Calculated properties

compound & theory & valence offset (film less substrate) [eV] & conduction offset (film less substrate) [eV] \\
\hline
BeO(0001)A/rhombohedral LaAlO3(0001) & r2SCAN+rVV10 with HSE06 band edges & 0.461 & 4.81 \\
P3121 GeO2(10-11) on P-421m BaSe3(001) & r2SCAN+rVV10 with HSE06 band edges & -3.28 & 0.298 \\
cubic GeTe(110)/Sr2SnS4(010), fit 2 & r2SCAN+rVV10 with HSE06 band edges & 1.67 & -1.64 \\
cubic GaN(110)/CoSb3(110) & r2SCAN+rVV10 with HSE06 band edges & -1.94 & 0.270 \\